Computed values

compound & symmetry & system & theory & remark & result \\
\hline
trigonal silica (SiO2) & P3121 & α-quartz structure, in compression along [10-10], other stresses relaxed & PBEsol & not checked against measurements & ideal compressive strength (first maximum of the true stress) 24.2 GPa; compressive engineering strain at peak stress 22.9 % \\
W & Im-3m & in compression along [100], other stresses relaxed & r2SCAN & not checked against measurements & ideal compressive strength (first maximum of the true stress) 51.6 GPa; compressive engineering strain at peak stress 10.9 %; theoretical strength as a fraction of the modulus of elasticity E 0.112 \\
cubic germanium (Ge) & Fd-3m & in compression along [110], other stresses relaxed & r2SCAN & not checked against measurements & ideal compressive strength (first maximum of the true stress) 23.0 GPa; compressive engineering strain at peak stress 15 %; theoretical strength as a fraction of the modulus of elasticity E 0.170 \\
C & Fd-3m & in compression along [110], other stresses relaxed & r2SCAN & not checked against measurements & ideal compressive strength (first maximum of the true stress) 489.6 GPa; compressive engineering strain at peak stress 22.8 %; theoretical strength as a fraction of the modulus of elasticity E 0.409 \\
cubic indium phosphide (InP) & F-43m & in compression along [110], other stresses relaxed & PBEsol & not checked against measurements; in r2SCAN an instability sets in before the peak & ideal compressive strength (first maximum of the true stress) 18.8 GPa; compressive engineering strain at peak stress 18 % \\
cubic titanium nitride (TiN) & Fm-3m & in compression along [110], other stresses relaxed & PBEsol & not checked against measurements; in r2SCAN an instability sets in before the peak & ideal compressive strength (first maximum of the true stress) 134.3 GPa; compressive engineering strain at peak stress 25 % \\
tetragonal molybdenum disilicide (MoSi2) & I4/mmm & C11b structure, in compression along [100], other stresses relaxed & PBEsol & not checked against measurements; in r2SCAN an instability sets in before the peak & ideal compressive strength (first maximum of the true stress) 53.2 GPa; compressive engineering strain at peak stress 14.7 % \\
GaN & P63mc & wurtzite structure, in compression along [10-10], other stresses relaxed & PBEsol & not checked against measurements & ideal compressive strength (first maximum of the true stress) 34.6 GPa; compressive engineering strain at peak stress 16 % \\
hexagonal cobalt (Co) & P63/mmc & in compression along [10-10], other stresses relaxed & RPBE & not checked against measurements; the functionals may not fail in the same way & ideal compressive strength (first maximum of the true stress) 16.1 GPa; compressive engineering strain at peak stress 7.4 % \\
cubic silicon (Si) & Fd-3m & in compression along [100], other stresses relaxed & RPBE & not checked against measurements & ideal compressive strength (first maximum of the true stress) 11.4 GPa; compressive engineering strain at peak stress 18 % \\
orthorhombic titanium disilicide (TiSi2) & Fddd & C54 structure, axes b < a < c, in compression along [001], other stresses relaxed & RPBE & not checked against measurements; in r2SCAN an instability sets in before the peak & ideal compressive strength (first maximum of the true stress) 76.5 GPa; compressive engineering strain at peak stress 17 % \\
rhombohedral aluminum oxide (Al2O3) & R-3c & corundum-type structure, in compression along [2-1-10], other stresses relaxed & PBEsol & not checked against measurements & ideal compressive strength (first maximum of the true stress) 41.7 GPa; compressive engineering strain at peak stress 13 % \\
orthorhombic nickel monosilicide (NiSi) & Pnma & MnP-type structure, axes b < a < c, in compression along [100], other stresses relaxed & r2SCAN & not checked against measurements; not well converged with the k-mesh, so an early peak may not be real & ideal compressive strength (first maximum of the true stress) 32.5 GPa; compressive engineering strain at peak stress 12.5 %; theoretical strength as a fraction of the modulus of elasticity E 0.178 \\